At the HSE06 level, a Mg atom occupying a Zr lattice site neighboring a C atom occupying an O lattice site in monoclinic ZrO₂ (charge 0, spin 1, on the O site with 3 Zr at a mean 2.09 Å, about C1 symmetry, nucleus: Zr with 6 O at 2.04 to 2.32 Å and 1 C at 2.52 Å, 2.52 Å from the atom with the most spin) (remark: the isotropic part lacks core polarization) shows a b(⁹¹Zr) (axial hf coupling, A∥ = a + 2b) of -5.10 MHz. At the PBEsol level, an ordered substitutional alloy with Cd occupying 1/16 of the Cu sites in Cu in Fm3̄m (neutral Im-3m Cu₁₅Cd cell, [110] uniaxial tensile loading, all other stresses relaxed to zero) (remark: not checked against measurements; earlier instabilities weren't tested) shows an ideal strength in tension (first peak of the true stress vs. strain curve) of 4.63 GPa, an ε_eng at peak tensile stress of 6.8 % and a relative change in theoretical tensile strength σth vs. the pure host of -18.5 %. At the transition-state theory with Eckart tunneling on CCSD(T)//ωB97X-D3(BJ) level, the reaction of W(OH)₂Cl₄ with H₂O to form W(OH)₃Cl₃ and HCl in the gas phase (remark: the same calculation in ωB97M-V missed its lab check on rates; its basis overbinds saddles with such heavy atoms, so the barrier is probably too low) shows a log10 of the bimolecular rate constant in cm³/(molecule·s) at 100 °C (high-pressure limit) of -23.4, a log10 of the bimolecular rate constant in cm³/(molecule·s) at 200 °C (high-pressure limit) of -21.4, a log10 of the bimolecular rate constant in cm³/(molecule·s) at 300 °C (high-pressure limit) of -20.0 and a log10 of the bimolecular rate constant in cm³/(molecule·s) at 400 °C (high-pressure limit) of -19.1. According to r2SCAN, I at an interstitial site in HfN in Fm3̄m (lowest-energy site, I kicks out N and occupies its site, I coordinated by 6 Hf and 12 N, host N displaced off-lattice) has an I vibrational energy ħω (lowest of three modes, frozen host lattice) of 28 meV, a second-lowest of the three local vibrational mode energies of I (host atoms fixed) of 29 meV and a highest of the three localised-mode energies of iodine (frozen host) of 30 meV. At the PBE0-D3(BJ) on r²SCAN+rVV10 geometries level, the reaction Zn-O + H2 → Zn-H + H-O of one molecule with one Zn-O bond in amorphous InGaZnO4 (at one 2.05 Å bond picked for a low transition state, with the attacked Zn bonded to 4 O, and the leaving O to 2 Ga and 2 Zn at angles of 99°, 113° and 126° to the bond) (remark: not checked against measurements; a learned potential made the glass; the search is unsure in glasses with a metal) shows an E(pre-reaction complex) − E(empty glass) − E(free molecule) of -0.12 eV. According to HSE06 on r²SCAN geometries, a Ga atom (bonded to 4 O; to 5 O without the defect; 2.30 Å from the defect) at an O vacancy holding two H (charge +2; as one H on metal and a hydroxyl; the missing O was bonded to 1 In, 2 Ga and 1 Zn; nearest metals Ga at 1.8 Å, Ga at 2.3 Å, In at 2.4 Å, Zn at 2.8 Å and Ga at 3.4 Å) in amorphous 2:3:1 indium-gallium-zinc oxide (remark: such values missed their lab check; a learned potential made the glass) has a ⁷¹Ga quadrupole coupling C_Q (eQV_zz/h) of -16.4 MHz. According to DD-r²SCAN, an O vacancy neighboring an Y atom occupying an Al lattice site in alpha-Al₂O₃ in R3̄c (total spin moment of 0 μB in the +2 charge state and 1 μB in the +1 charge state, with a metastable structure in the +2 charge state) has a ΔQ (+2/+1) of 1.65 amu^½ Å and a maximum atomic displacement between charge states +2 and +1 of 0.18 Å. According to transition-state theory with Eckart tunneling on ωB97M-V//ωB97X-D3(BJ), the gas-phase ligand exchange TiF4 + SiCl(CH3)3 → TiClF3 + SiF(CH3)3 (remark: not checked against measurements) has a log10 per-collision reaction probability (HPL, 100 °C) of -15.1, a log10 per-collision reaction probability (HPL, 200 °C) of -13.1, a log10 per-collision reaction probability (HPL, 300 °C) of -11.8 and a log10 per-collision reaction probability (HPL, 400 °C) of -10.8. According to RPBE on rescaled r²SCAN geometries, a free-standing 1.03 nm thick (0001) film of Pd2Al3 in P-3m1 (10 atomic layers, both faces Al-terminated and cut 1.02 Å above the next Pd layer) has a Fermi-level DOS per atom of 0.204 states/(eV atom). According to rev-vdW-DF2, the band of the antisymmetric deformation of CH3 bonded to O (2 modes per cell) at the reacting site after the step MeOH → OMe* + H* (MeOH dissociates at a bond to H) on p(2×2)-O on Ru(0001) at a quarter monolayer in hcp hollows (cell area 1.0 nm²) (remark: not checked against measurements; the product may have lower forms) has a surface-normal component of the infrared intensity per cell of 0.0 km/mol. At the transition-state theory with Eckart tunneling on PW6B95-D3(BJ)//ωB97X-D3(BJ) level, the gas-phase abstraction Rh(EtCp)(cod) + CH3 → Rh(cyclo[C(CH2CH2)CHCHCHCH])(cod) + CH4 (cod: 1,5-cyclooctadiene) (remark: not checked against measurements) shows a log10 of the bimolecular rate constant in cm³/(molecule·s) at 100 °C (high-pressure limit) of -19.0, a log10 of the bimolecular rate constant in cm³/(molecule·s) at 200 °C (high-pressure limit) of -18.1, a log10 of the bimolecular rate constant in cm³/(molecule·s) at 300 °C (high-pressure limit) of -17.3 and a log10 of the bimolecular rate constant in cm³/(molecule·s) at 400 °C (high-pressure limit) of -16.7. According to HSE06, Sn on Al's site in rhombohedral LaAlO3 in R-3c (in its lowest form at each charge) (remark: rough, as the host's stress is far from linear; not checked against measurements) has a formation enthalpy change ΔHf of the defect (q = +1, EF = E_VBM) at -1.5% hydrostatic volumetric strain of 258 meV, a formation enthalpy change ΔHf of the defect (q = +1, EF = E_VBM) at +1.5% hydrostatic volumetric strain of -246 meV, a formation enthalpy change of the defect in charge state +1 with +2% equibiaxial strain in the (001) plane, Fermi energy at the valence-band edge of -442 meV, a change in defect formation energy at -1% strain under uniaxial stress along [100] for charge state +1, most favorable orientation, Fermi level at the VBM of 139 meV and a change in defect formation energy at +1% strain under uniaxial stress along [100] for charge state +1, most favorable orientation, Fermi level at the VBM of -32 meV.